Crystal, Space group, System, Functional, Remark, Result
wurtzite AlN with B on 4.17% of the cation sites, -, "(0001) film at -1% biaxial strain, one quasi-random Al46B2N48 cell, single domain", r2SCAN+rVV10, not checked against measurements, "e33 1.28 C/m2; e31 -0.63 C/m2; e15 -0.35 C/m2; thin-film piezoelectric stress constant e31,f (clamped) -0.97 C/m2"
the aqueous cleavage of the Si-N bond of Si(OH)2-NH in the ring Si(OH)2NH(SiH2NH) (a cluster model of silicon nitride) by OH⁻, -, "3 further explicit waters, etchant at 1 mol/L, an alternative to the lowest path found, direct path with no adduct", PBE0-D3(BJ)/SMD//B3LYP-D4, this method missed its lab check; ωB97M-V's Si-N barriers are far below those from measured etch rates, ΔG‡ at 25 °C (maximum rise in G from the reactants or any prior minimum) 53.3 kJ/mol
Si2N2O, Cmc21, "C on N's site, charge 0, spin 1/2, about C1 symmetry, nucleus: O with 2 Si at 1.62 to 1.63 Å, 2.82 Å from the atom with the most spin", hybrid DFT (HSE06), -, p-orbital spin population in the atom's PAW sphere 0.015 electrons
one Ne atom on free-standing pristine monolayer 1T-PtSe2, -, -, rev-vdW-DF2 on r2SCAN+rVV10 geometries, r2SCAN+rVV10 missed its lab check on the few such cases measured, ΔE_ads in the physisorption well (negative when bound) -0.030 eV
the gas-phase dissociative electron attachment e⁻ + SnH(OMe) → Sn(OMe)⁻ + H, -, -, ωB97M-V//ωB97X-D3(BJ), not checked against measurements, thermochemical threshold E_th(0 K) 1.79 eV
H_i at the Si3N4/GaN interface for both polarities of GaN, -, "in amorphous Si3N4, 2.5 Å from interface 2 with N-face GaN(000-1), bonded to 1 N in charge state +1 and to 1 Si in charge state -1", hybrid DFT (HSE06), one site in one model; one charge is only metastable; its depth differs with its charge; this method missed its lab check; includes rebonding, configuration coordinate displacement ΔQ for the +1/-1 transition 8.7 amu^½ Å
"α-Al2O3 (0001) (hydroxylated, bridging OH: 15.3 nm⁻²)", -, "F atom (in F5Mo; bonded to Mo) of the adsorbed product of the step O-H* + MoF6 → O-MoF5* + HF, 0.73 nm⁻² coverage", r2SCAN on r2SCAN+rVV10 geometries, "the product may have lower forms; less sure, as electrons probably drifted into a level that the hole pulls down; a charge-transfer final state, so the main line may lie higher", "net Bader charge of the core-ionized fluorine atom, core-hole charge included 0.05 e; screening electrons gained by the adsorbate with the core hole (Bader count, which overstates charge transfer) 0.43"
gas-phase dissociative electron attachment e⁻ + Mo(NtBu)2(OH) → Mo(NtBu)2 + OH⁻, -, -, B2GP-PLYP-D3(BJ)//ωB97X-D3(BJ), not checked against measurements; a ground state's spin is unsure, thermochemical threshold E_th(0 K) 3.13 eV